gaseous SF2Cl, name: chlorodifluorosulfur / ωB97X-D3(BJ) / shortest S-F distance (center to ligand) 1.576 Å / longest S-F distance (center to ligand) 1.651 Å / S-Cl distance 2.140 Å / smallest Cl-S-F angle 90 degrees / largest Cl-S-F angle 151 degrees / F-S-F angle 89 degrees
gaseous SF5⁻, singlet, anion of: sulfur pentafluoride / ωB97X-D3(BJ) / shortest S-F distance (center to ligand) 1.601 Å / longest S-F distance (center to ligand) 1.730 Å / smallest F-S-F angle 85 degrees / largest F-S-F angle 170 degrees
gaseous SF2Br⁻, singlet, anion of: bromodifluorosulfur / ωB97X-D3(BJ) / shortest S-F distance (center to ligand) 1.620 Å / longest S-F distance (center to ligand) 1.718 Å / S-Br distance 2.634 Å / smallest Br-S-F angle 88 degrees / largest Br-S-F angle 178 degrees / F-S-F angle 90 degrees
gaseous SF6⁻, doublet, anion of: sulfur hexafluoride / ωB97X-D3(BJ) / shortest S-F distance (center to ligand) 1.619 Å / longest S-F distance (center to ligand) 1.917 Å / smallest F-S-F angle 88 degrees / largest F-S-F angle 180 degrees